First-principles data

HfPdCuSi2 in I-4m2, (100) surface, 7.5 Å film | HSE12s (remark: doubtful: it includes the strain energy of another functional's geometry) | E_surf 2.06 J m⁻²
monoclinic YInSe3 (100) in #11, 13.9 Å thick | DFT-PBEsol | E_surf 0.21 J m⁻²
cubic ThAu2In (110) in #225, 10.0 Å thick | r2SCAN+SOC (remark: doubtful: it includes the strain energy of another functional's geometry) | E_surf 1.07 J m⁻²
tetragonal VNi8 (100) in #139, 11.1 Å thick | MACE-MPA-0 (machine-learned potential) | E_surf 2.75 J m⁻²
wurtzite indium bismuthide (11-20), 9.5 Å thick | DFT-PBEsol | E_surf 0.28 J m⁻²
tetragonal ScMnSi (001) in #129, 13.3 Å thick | DFT-PBEsol | E_surf 1.09 J m⁻²
Ta3Mo in I4/mmm, (100) surface, 11.5 Å film | DFT-r2SCAN | E_surf 2.67 J m⁻²
CoPt2Al4 in R-3m, (0001) surface, 13.5 Å film | HSEsol+SOC (remark: doubtful: it includes the strain energy of another functional's geometry) | E_surf 1.63 J m⁻²
orthorhombic ordered In0.5Al0.5S (010) in #46, 4.5 Å thick | mBEEF (remark: doubtful: it includes the strain energy of another functional's geometry) | E_surf 0.45 J m⁻²
orthorhombic V3W2Mo3 (010) in #71, 10.9 Å thick | DFT-HSE06 (remark: doubtful: it includes the strain energy of another functional's geometry) | E_surf 3.27 J m⁻²
tetragonal CsMgBi (100) in #129, 7.5 Å thick | DFT-r2SCAN | E_surf 0.36 J m⁻²
tetragonal Zn2SnSiAs4 (100) in #121, 5.7 Å thick | HISS (remark: doubtful: it includes the strain energy of another functional's geometry) | E_surf 0.83 J m⁻²